First-principles data

[DFT (r2SCAN)] CaF2 (Fm-3m), vacancy of F, charge +1, atom: Ca with 7 F at 2.25 to 2.31 Å, 2.5 Å from the defect: ground-state Bader charge of Ca = 1.68 e, shift in the QTAIM atomic charge of Ca from its value in the defect-free crystal = -0.01 e